DFT-r2SCAN run on ordered AlP0.6As0.4 in C2, No. 5 finished: formation energy per atom = -0.7 eV/atom
MACE-MPA-0 (machine-learned potential) run on Zr2NiGa in P4/mmm finished: formation energy per atom = -0.4 eV/atom